Simulation summary

rVV10 gives a (101)-cut slab of InRbTe2 (about 8 Å thick) a valence band maximum below the vacuum level of 4.7 eV.

PBEsol+D3(BJ)-ATM predicts that a (110) slab of zinc blende aluminum arsenide (#216) (10.1 Å film) has a valence band maximum below the vacuum level of 5.3 eV. Experiment gives AlAs (F-43m) an ionisation energy of 6 eV.

PBE gives the (001) surface of IrSi (P213) (4.7 Å film) a valence band maximum below the vacuum level of 4.8 eV.

LDA gives a (11-20) slab of GePbSn2 (#156) (4.6 Å film) a valence band maximum below the vacuum level of 4.8 eV.

PBEsol predicts that a (010)-cut slab of tantalum(V) oxide (Ta2O5) (about 13 Å thick) has a valence band maximum below the vacuum level of 5.6 eV.

PBEsol gives the (010) surface of orthorhombic BaCl2 (Pnma) (7.0 Å film) a valence band maximum below the vacuum level of 7.1 eV.

r2SCAN predicts that a sheet of InGaS2 (remark: doubtful) has a valence band maximum below the vacuum level of 6.8 eV.

PBEsol predicts that the (11-20) surface of CdZn4Se3Te2 (R3m) (4.2 Å film) has a valence band maximum below the vacuum level of 5.6 eV.

PBE0@PBE predicts that a (010) slab of Al2GaP3 (#44) (5.8 Å film) has a valence band maximum below the vacuum level of 6.4 eV.

r2SCAN gives a (001) slab of beta-sodium thioantimonate (10.7 Å film) a valence band maximum below the vacuum level of 6.5 eV.

PBE+D4 gives the (10-10) surface of InGaS3 (R32) (7.4 Å film) a valence band maximum below the vacuum level of 6.3 eV.

HSE06 predicts that a (110) slab of chalcopyrite copper gallium selenide (7.9 Å film) has a valence band maximum below the vacuum level of 5.8 eV.

LAK predicts that a (010) slab of AlIn2P3 (#44) (18.2 Å film) has a valence band maximum below the vacuum level of 5.7 eV.

LDA gives a (11-20) slab of zinc silicon nitride (ZnSiN2) (#156) (4.6 Å film) a valence band maximum below the vacuum level of 5.9 eV.

LDA predicts that a 2D sheet of 2H-lead diiodide (1 layer) has a valence band maximum below the vacuum level of 6.6 eV.

r²SCAN+D3(BJ) gives the (110) surface of BSb (F-43m) (7.4 Å film) a valence band maximum below the vacuum level of 4.9 eV.

r²SCANh gives the (010) surface of Cs2AuCuO2 (C2/m) (8.7 Å film) a valence band maximum below the vacuum level of 2.9 eV.

HSE06@PBE predicts that the (110) surface of ZrSSe (Imma) (10.7 Å film) has a valence band maximum below the vacuum level of 6.3 eV.

HSEsol gives a (010) slab of ordered Al0.25Ga0.75N (#8) (7.9 Å film) a valence band maximum below the vacuum level of 6.6 eV.

PBEsol predicts that a (110) slab of cesium hexafluoronickelate(IV) (Cs2NiF6) (#225) (12.5 Å film) has a valence band maximum below the vacuum level of 7.4 eV.

PBEsol predicts that a (11-20) slab of yttrium scandate (YScO3) (#161) (5.5 Å film) has a valence band maximum below the vacuum level of 6.0 eV.

PBEsol gives a (001) slab of alpha-PbO2-type germanium oxide (4.8 Å film) a valence band maximum below the vacuum level of 7.7 eV.

BLYP+D3 gives a (010) slab of As2BaGa2 (#14) (9.9 Å film) a valence band maximum below the vacuum level of 2.8 eV.

PBE gives the (110) surface of PbSn4Se5 (I4/mmm) (12.0 Å film) a valence band maximum below the vacuum level of 4.0 eV.